Simulation summary

Formula, Symmetry, Case, Method, Strain energy [meV/atom], Mean in-plane stress σ_∥ (positive = tensile) [GPa]
aluminium nitride, -, under biaxial strain of -0.8% in the (10-10) plane, MEAM (force field), 1.231, -2.377
alpha-trisilicon tetranitride, P31c, "+1.5% biaxial strain parallel to (0001), zero out-of-plane strain", GGA-PBEsol, 7.716, 7.859
cristobalite-type boron orthophosphate, -, under biaxial strain of -1% in the (001) plane, PBE+D3(BJ), 0.591, -0.850
β-tridymite silicon(IV) oxide, P6₃/mmc, under biaxial strain of -1.6% in the (10-10) plane, non-SCC DFTB (tight binding), 6.252, -3.857